## In3Al2AsSb4 (R3m), -1.5% biaxial strain in the (0001) plane
LDA results
calculated Eg: 0.00 eV

## AgSn2Te3 (Immm, #71), uniaxial [010] strain of +1%
rMS-RPBEl results
DOS near EF (about ±0.2 eV): 0.383 states/eV per atom
total energy per atom referenced to zero strain: 0.888 meV per atom
tension-positive uniaxial stress: 0.845 GPa